First-principles data

TaWMo$_{2}$Se$_{8}$ in Pmm2; r²SCAN+rVV10 (remark: doubtful); density of states within about 0.4 eV of the Fermi level 0.256 states/eV per atom
Al$_{6}$N$_{5}$As in Cm; revTPSS; density of states within about 0.4 eV of the Fermi level 0.017 states/eV per atom
HfZrTi$_{4}$N$_{6}$ in P3m1; DFT-PBE; density of states within about 0.4 eV of the Fermi level 0.409 states/eV per atom
AuFeOTe in Cmme; DFT-PBE (remark: doubtful: the average over energy may be far from the value at the Fermi level itself, and can even change the other way); density of states within about 0.4 eV of the Fermi level 0.726 states/eV per atom
MnVO$_{4}$ in Pmn2$_{1}$, +2.25% shear deformation between [100] and [001]; DFT-PBE; density of states within about 0.4 eV of the Fermi level 0.336 states/eV per atom; spin polarisation near the Fermi level 67.08 %; largest spin moment on one atom 2.476 μB; energy relative to the unstrained cell 0.353 meV/atom; shear stress 1.141 GPa
Co$_{2}$Al$_{5}$ in P6$_{3}$/mmc, biaxial ε$_{∥}$ = +0.8%, (0001) plane; DFT-PBEsol; density of states within about 0.4 eV of the Fermi level 0.283 states/eV per atom; energy relative to the unstrained cell 1.529 meV/atom; mean in-plane stress, positive in tension 2.334 GPa
W$_{2}$MoN$_{3}$ in Imm2; DFT-r2SCAN; density of states within about 0.4 eV of the Fermi level 0.521 states/eV per atom
Fe$_{12}$Pt$_{3}$Pd in I4/mmm, uniaxial strain ∥ [001]: +2%; AM05; density of states within about 0.4 eV of the Fermi level 1.153 states/eV per atom; spin polarisation near the Fermi level -39.09 %; largest spin moment on one atom 2.632 μB
CdCuAl4O8 in F-43m; DFT-PBE (remark: doubtful); density of states within about 0.4 eV of the Fermi level 0.241 states/eV per atom; spin polarisation near the Fermi level -77.93 %
Cu$_{4}$Ga$_{2}$O$_{7}$ in P6$_{3}$/mmc; DFT-PBEsol; density of states within about 0.4 eV of the Fermi level 0.703 states/eV per atom; spin polarisation near the Fermi level -28.82 %; largest spin moment on one atom 0.442 μB
HfTi$_{5}$N$_{6}$ in P2/m, -3.6% (001) biaxial strain, out-of-plane dimension fixed; DFT-PBEsol; density of states within about 0.4 eV of the Fermi level 0.354 states/eV per atom; energy relative to the unstrained cell 58.91 meV/atom; mean in-plane stress, positive in tension -29.02 GPa
CoNi$_{3}$Si$_{8}$ in Cmmm; SCAN; density of states within about 0.4 eV of the Fermi level 0.186 states/eV per atom